At the PBE+D4 level, the (100) face of Cd3F2Br4 in I4/mmm (4.1-Å-thick slab) shows an E_vac − E_VBM of 6.6 eV.
At the PBEsol level, a neutral Cu vacancy (VCu) in YCu in Pm-3m (32-atom simulation cell, Y-rich chemical potentials) shows an energy of formation of 0.6 eV.
According to SevenNet-l3i5+D3(BJ) (machine-learned potential), InGaS3 in R32 has a B0 of 85 GPa.
According to PBEsol, GaLuO3 in Cm (remark: doubtful) has a computed widest band gap in the vicinity of the Fermi level of 1.707 eV and a computed occupied-unoccupied gap of 1.707 eV.
According to PBEsol, a (110) film of cesium chloride (approx. thickness 8 Å, Tl instead of the outermost Cs) has a computed energy gap of 2.3 eV.
At the r2SCAN+rVV10 level, S substituting for P in Au2PbP2 in Cmcm (1 in 12) (remark: doubtful: it includes the strain energy of another functional's geometry) shows a substitution energy E_sub of 0.9 eV.
According to MACE-MPA-0 (machine-learned potential), the (10-10) face of palladium silicide in P-62m (5.7-Å-thick slab) has a surface energy σ of 1.4 J/m².
At the Tersoff (force field) level, diamond (carbon) shows a longitudinal sound speed in the polycrystalline material of 18.53 km/s, a polycrystalline shear wave velocity of 12.75 km/s and a ΘD (elastic) of 2317 K. Experimentally, it has a longitudinal speed of sound of 18 km/s (diamond, 293 K), a transverse speed of sound of 12.8 km/s (diamond) and a Debye temperature of 2230 K (diamond).